First-principles data

## AgKLi2F4 (I-4, No. 82)
r²SCAN results
electron effective mass m*: 0.67 m0

## MgGeO3 (magnesium metagermanate) (C2/m, No. 12)
r²SCAN results
electron effective mass m*: 0.36 m0

## MoWS2Se2 (Pm, No. 6)
PBE results
remark: doubtful
electron effective mass m*: 0.88 m0

## MoSSe (P6_3mc, No. 186)
PBE+D3(BJ) results
electron effective mass m*: 0.54 m0

## InTeI (P2_1/c, No. 14)
PBE+D3(BJ) results
electron effective mass m*: 1.07 m0

## InAl2ScN4 (Pmmm, No. 47)
PBE results
electron effective mass m*: 0.34 m0

## In6AlGaP8 (Pm)
r²SCAN results
electron effective mass m*: 0.13 m0

## SnBiSbTe4 (R3m)
r²SCAN+rVV10 results
electron effective mass m*: 0.14 m0

## MgSiO3 (C2/m)
PBE results
electron effective mass m*: 0.38 m0

## BaSrHf2O6 (I-42m)
BLYP results
electron effective mass m*: 0.67 m0

## Zn8SeS3Te4 (I-4m2, No. 119)
PBEsol results
electron effective mass m*: 0.11 m0

## Th2SiGeO8 (I-4m2, No. 119)
PBEsol results
electron effective mass m*: 0.67 m0